Calculated properties

Formula, Space group, Method, Remark, Magnetization M [μB/atom]
NaSrLaW₃O₁₂, I4̄, HSE06, -, 0.00
LaMo₆Te₈, R3̄, r2SCAN, -, 0.00
In₂O₃, Pnma, r2SCAN, -, 0.00
ZnFe₇Si₄O₁₆, Cm, r²SCAN+U, -, 0.14
SrLaGaZrO₆, Pc, r2SCAN, -, 0.00
In5Te, P-3m1, r²SCAN+rVV10, -, 0.00
CaSc₈In₂₂TcS₄₈, R3, r2SCAN, the magnetic order is undecided, 0.04
NaLaTa2O7, Ima2, r2SCAN, -, 0.00
Hf₂IrPdSnAs, R3m, r2SCAN, -, 0.00
Mn₃Pd, Pmmm, r2SCAN, -, 0.00
ThAgAsO, Cmme, r2SCAN, -, 0.00
Sc₅Ge₂S₃, I4/mmm, r2SCAN, -, 0.00